Compound & Space group & Method & √⟨v_F²⟩ [10⁵ m/s] & Plasma energy along the a direction [eV] & ω$_p$ (E ∥ b) [eV] & ħω_p,c [eV] \\
\hline
VRu$_3$Ir$_2$ & No. 63 & r2SCAN & 3.98 & 4.77 & 4.68 & 3.83 \\
TmLu$_3$Al$_8$ & No. 160 & r2SCAN & 4.49 & 4.03 & 4.03 & 3.78 \\